When a recoiling B atom in BN (hexagonal BN structure, bonded to 3 N, 192-atom cell at 0 K, at r2SCAN+rVV10's lattice, kicked along [-1 0.31 0.69 0.57], 47° from pointing at a bonded neighbour, on a line that passes 0.8 Å from the N atom 4.0 Å ahead) is calculated with r2SCAN molecular dynamics, the max. KE of any other atom (E_PKA = 11.9 eV) is 1.4 eV, the max. KE of any other atom (E_PKA = 14.3 eV) is 1.6 eV, the max. KE of any other atom (E_PKA = 17.2 eV) is 1.7 eV, the max. KE of any other atom (E_PKA = 20.6 eV) is 2.6 eV, the max. KE of any other atom (E_PKA = 22.6 eV) is 1.7 eV and the max. KE of any other atom (E_PKA = 24.8 eV) is 1.7 eV.